Calculated properties

Li3NbS4 (space group I-43m, no. 217) was studied in HSEsol, where its magnetic moment equals 0.00 Bohr magnetons per atom.
Within r²SCAN+rVV10, Tl2ReI6 (space group Fm-3m, no. 225) is found to have a magnetic moment of 0.00 Bohr magnetons per atom.